Simulation summary

crystal & case & method & remark & oxygen-17 quadrupolar coupling C_Q [MHz] & EFG asymmetry parameter η \\
\hline
amorphous Ga-Zn oxide (Ga:Zn = 5:1) & O atom (bonded to 2 Ga and 1 Zn; 2.61 Å from the defect) at interstitial H (charge -1; as H on metal; nearest metals Ga at 1.6 Å, Zn at 1.9 Å, Ga at 3.0 Å, Ga at 3.2 Å and Ga at 3.2 Å) & r2SCAN & such values missed their lab check; a learned potential made the glass; usually not the lowest form at this charge & 4.75 & 0.23 \\